Computed values

G0W0 with spin-orbit coupling run on hexagonal La2O2S finished: calculated band gap = 4.6 eV
HSE06 run on BaAs2 (Pc) finished: calculated band gap = 0.8 eV
HSE06 run on Ba5Bi3O (Fmmm) finished: calculated band gap = 0.4 eV
an optimally tuned hybrid with spin-orbit coupling run on AgHg2AlS4 (I-42m) finished: calculated band gap = 1.9 eV